We ran TM on a sheet of Sn2Mo2S5Se3 (Cm) (2 layers) (remark: doubtful) and found that its electron affinity is 5.01 eV.

We ran DFT-PBEsol on the (111) surface of Rb2PoBr6 (Fm-3m) (6.2 Å film) and found that its electron affinity is 3.81 eV.

We ran r2SCAN+rVV10 on tetragonal Ag1 Al1 Mg2 S4 (100) (I-42m, tetragonal) (8.5 Å thick) and found that its electron affinity is 4.56 eV.

We ran HISS on monoclinic Cl4 Gd2 S1 (001) (C2/c, monoclinic) (6.8 Å thick) and found that its electron affinity is 2.05 eV.

We ran r2SCAN+rVV10 on monoclinic As1 Ga1 In1 N1 (010) (Cm, monoclinic) (9.2 Å thick) and found that its electron affinity is 4.57 eV.

We ran GAM on a sheet of triclinic cobalt(II) hexafluoroantimonate (P-1, triclinic) (1 monolayer) and found that its electron affinity is 7.41 eV.

We ran DFT-r2SCAN on triclinic Cs1 S2 Se1 Ti1 (100) (P-1, triclinic) (5.4 Å thick) and found that its electron affinity is 3.60 eV.

When rhombohedral ordered Hg0.75Zn0.25Se0.5Te0.5 (11-20) (R3m, rhombohedral) (11.0 Å thick) is calculated with HISS, the electron affinity is 4.33 eV.